DFT results

| crystal | space group | case | functional | remark | result |
|---|---|---|---|---|---|
| amorphous InGaZnO$_4$ quenched at 270 K/ps | - | O atom (neighbours Zn at 1.90 Å (which has 4 O), Zn at 1.95 Å (4 O), In at 2.09 Å (5 O), Zn at 2.09 Å (5 O); 3.29 Å from the defect) at an O vacancy (charge 0; the missing O was bonded to 1 In, 1 Ga and 1 Zn; nearest metals Ga at 1.6 Å, In at 2.4 Å, Zn at 2.5 Å, Zn at 2.8 Å and In at 3.0 Å) | HSE06 ΔSCF on r²SCAN geometries | not checked against measurements; a learned potential made the glass; it may ionize in a larger cell | ΔBE(O 1s) relative to the O mean in the defect-free film -0.50 eV |
| SiO2 | P3121 | α-quartz structure, in uniaxial strain normal to (10-10), lateral lattice held | r2SCAN meta-GGA | - | true stress σ at a tensile strain of 15% 21.7 GPa; true stress σ at a tensile strain of 18% 27.5 GPa; true stress σ at a tensile strain of 21% 33.2 GPa; true stress σ at a tensile strain of 21.8% 34.6 GPa; true stress σ at a tensile strain of 22.5% 35.9 GPa; true stress σ at a tensile strain of 24% 38.6 GPa |